Computed values

Formula	Space group	Case	Method	Remark	Result
germanium monoxide (GeO)	-	2D sheet	PBEsol	-	nearest-neighbor distance averaged over all atoms 1.943 Å; height difference Δz between the highest and lowest atoms 2.274 Å; unit-cell edge length a 2.949 Å; average nearest-neighbor distance at the 3-coordinate O site 1.945 Å
ReMoS4 (rhenium molybdenum sulfide)	-	2D sheet	PBEsol	-	nearest-neighbor distance averaged over all atoms 2.378 Å; height difference Δz between the highest and lowest atoms 3.296 Å; unit-cell edge length a 3.082 Å; b 5.456 Å; average nearest-neighbor distance at the 3-coordinate S site 2.396 Å
ZrPtS2Se2	-	2D sheet, +0.8% equibiaxial in-plane strain	PBE	-	nearest-neighbor distance averaged over all atoms 2.481 Å; height difference Δz between the highest and lowest atoms 3.219 Å; minimum first-shell distance around Zr 2.463 Å; maximum first-shell bond length around zirconium 2.854 Å
cubic zirconium nitride	-	-	PBE	doubtful	nearest-neighbor distance averaged over all atoms 2.298 Å; average nearest-neighbor distance at the 6-coordinate Zr site 2.298 Å
InSc2N3 (indium scandium nitride)	P-3m1	with the lattice vectors of YSc2N3	PBE	-	nearest-neighbor distance averaged over all atoms 2.307 Å; average nearest-neighbor distance at the 6-coordinate In site 2.373 Å
monoclinic barium bismuthate	C2/m	+1% strain along the [010] axis, no transverse cell relaxation	r2SCAN	-	nearest-neighbor distance averaged over all atoms 2.264 Å; minimum first-shell distance around Bi 2.129 Å; maximum first-shell bond length around bismuth 2.308 Å
strontium titanate (SrTiO3)	Pm-3m	with the lattice vectors of SrMnO3	PBEsol	-	nearest-neighbor distance averaged over all atoms 2.043 Å; average nearest-neighbor distance at the 6-coordinate Ti site 1.887 Å
Na3SrYSe4 (sodium strontium yttrium selenide)	P-43m	with the lattice vectors of Na3CaYSe4	PBE	-	nearest-neighbor distance averaged over all atoms 2.809 Å; average nearest-neighbor distance at the 4-coordinate Sr site 2.936 Å